{"formula": "WLuBa2O6", "sg": "C2/m", "xc": "DFT-HSE06", "computed band gap [eV]": 0.00}
{"formula": "Hf4Mo", "sg": "R-3m", "xc": "PBEsol+DMFT", "computed band gap [eV]": 0.00}